| Crystal | Space group | Case | Theory | Remark | Result |
|---|---|---|---|---|---|
| Be2Zr(10-11) surface | P6/mmm | thickness t = 9.2 Å | DFT (LDA) | doubtful: the cells may differ in a second way, such as a distortion that only some of them made, so their differences needn't come from the stated change | work function 3.8 eV |
| Ca2Y2Au3 | R-3m | - | DFT-r2SCAN | - | cell volume per atom 26 Å³ per atom |